Simulation summary

Calculations on NaAgClBr (#160) (under biaxial strain of +1.5% in the (0001) plane, other dimensions fixed) with MS2 yield a computed band gap of 2.6 eV.